cubic Ba1 O4 Se1 in F-43m, No. 216, at the lattice parameters of BaSO4 by PBE0@PBE → computed band gap 6.3 eV